Simulation summary

Formula  Case  Functional  Remark  net reaction energy E_rxn (reference: molecule in vacuum and empty glass matrix, negative values favorable) [eV]
fluorosilicate glass (SiOF) with 7 atomic percent fluorine (model composition Si36F8O68)  reaction Si-O + H2 → Si-H + H-O of one molecule with one Si-O bond, representative scissile bond of 1.62 Å, attacked Si center 4-fold coordinated by O, departing O 2-fold by Si with a bond angle of 150°  rev-vdW-DF2 on r²SCAN+rVV10 geometries  the same calculation in r2SCAN+rVV10 missed its lab check on reaction energies; the glass is a bond-switching model  1.16